Calculated properties

According to B2GP-PLYP-D3(BJ)//ωB97X-D3(BJ), the FeO + O⁻ channel of DEA to gaseous FeO₂ (remark: not checked against measurements; a ground state's spin is unsure) has a thermodynamic threshold energy at 0 K of 2.89 eV.